* Pt3NiSi4 (Pm), +2% biaxial strain in the (010) plane: LDA near-Fermi-level density of states (DOS, window half-width ≈ 0.2 eV) 0.303 states/eV per atom
* ordered Sn<sub>0.25</sub>Si<sub>0.75</sub>C (P-43m), +1.6% uniaxial strain along [111]: PBEsol theoretical VBM–CBM gap 1.67 eV